Calculated properties

When Br replacing O in cubic scandium sesquioxide (space group Ia-3, No. 206) (1 out of 24) is calculated with TM, the net spin magnetization integrated over the cell is 0.999 μB and the maximum spin magnetic moment on a single atom is 0.222 μB. When the (111) surface of cubic Sc6Si2C (space group Fm-3m, No. 225) (10.0 Å thin film) is calculated with HSE12s (remark: doubtful: it includes the strain energy of another functional's geometry), the E_surf is 1.14 J/m2. When IrN2 (space group P21/c) is calculated with r2SCAN+rVV10+SOC, the theoretical width of the largest electronic gap close to E_F is 0.456 eV and the theoretical ε(lowest unoccupied) − ε(highest occupied) is 0.456 eV. When a neutral Ar interstitial in Rh2CoAl4 (space group P4/mmm) (28-atom cell) is calculated with r²SCAN, the largest host-atom relaxation distance is 2.731 Å. We ran PET-OMat-S (machine-learned potential) on trigonal MgPbSnS3 (space group P3m1, No. 156) (remark: without LO-TO splitting) and found that its top zone-centre optical mode is 266 1/cm. We ran HSE on the (100) surface of tetragonal Ta4N5 (space group I4/m, No. 87) (6.8 Å thin film) (remark: doubtful: it includes the strain energy of another functional's geometry) and found that its E_surf is 2.18 J/m2. When the (100) surface of tetragonal YMn2Ge2 (space group I4/mmm, No. 139) (3.9 Å thin film) is calculated with GGA-PBEsol, the mean nearest-neighbour distance is 2.491 Å, the vertical distance between the film's topmost and bottommost nuclei is 2.648 Å and the shortest nearest-neighbor distance is 2.381 Å. When a neutral C vacancy in hexagonal TiCrC2 (space group P63/mmc, No. 194) (32-atom cell, chemical potentials of the pure elements) is calculated with PET-OMat-S (machine-learned potential), the E_form is 0.36 eV.